Calculations on Mo substituting for Al in wurtzite aluminum nitride (charge +2, spin 1/2, about Cs symmetry, nucleus: N with 1 Mo at 1.95 Å and 3 Al at 1.96 Å, 1.95 Å from the atom with the most spin) with hybrid DFT (HSE06) yield a principal ¹⁴N hyperfine value (smallest in size) of 4.51 MHz, a principal ¹⁴N hyperfine value (middle in size) of -4.89 MHz, a principal ¹⁴N hyperfine value (largest in size) of -5.64 MHz and a core-polarization part of the isotropic ¹⁴N hyperfine coupling of -1.79 MHz.